Calculated properties

Within r2SCAN, Cs4Ac3YTe8 (space group C2/m) (remark: doubtful) is found to have an effective mass of electrons of 0.52 m_e. perovskite YGaO3 was studied in r2SCAN, where its effective mass of electrons equals 0.47 m_e. Within HSEsol, Ca6Si2SO (space group C2/m) is found to have an effective mass of electrons of 0.25 m_e. Within r2SCAN, BaSr3La4N4Se4 (space group P1) is found to have an effective mass of electrons of 0.53 m_e. MgZn5O6 (space group C2/m) was studied in LDA, where its effective mass of electrons equals 0.21 m_e. Within r2SCAN+rVV10, a two-dimensional structure of thallium(I) oxide (space group R-3m) (2L) is found to have an effective mass of electrons of 0.17 m_e. BaSr2Si3O9 (space group R3m) was studied in PBEsol+D3, where its effective mass of electrons equals 0.42 m_e. Within PBEsol, Cs2SrGe2Se4 (space group C2/m) is found to have an effective mass of electrons of 0.30 m_e.